Sn2CdO2I2 (C2/m) (on the lattice of Pb2CdO2I2) was studied in r2SCAN+rVV10, where its computed E_gap equals 1.89 eV.

Sr2TiBiO6 (R-3) was studied in OFR2, where its computed E_gap equals 0.00 eV.

Experiment gives unstrained HgS (α (cinnabar, hexagonal), P3121) a band gap of 2.0 eV. Within r2SCANh, alpha-mercury(II) sulfide ((11-20) biaxial strain, ε = +0.75%) is found to have a computed E_gap of 2.54 eV.

Within DD-r2SCANH, monoclinic CCl3F3Ge (No. 12) ([100] axis strained by +3%, remaining dimensions unchanged) is found to have a computed E_gap of 9.40 eV.

Within DFT-r2SCAN, monoclinic Ba3Zn2Sn4 (No. 12) ((001) biaxial strain, ε = +2%) is found to have a computed E_gap of 0.00 eV.

Ti3FeTe6 (R-3) was studied in v2-sregTM, where its computed E_gap equals 0.00 eV.

When AgInS2 (I-42d) is measured, the band gap is 1.9 eV (chalcopyrite). tetragonal silver indium disulfide was studied in DFT-HSE06, where its computed E_gap equals 1.49 eV.

trigonal BaSn2Te3 (No. 164) ([0001] axis strained by +2.4%, remaining dimensions unchanged) was studied in PBE0, where its computed E_gap equals 1.42 eV.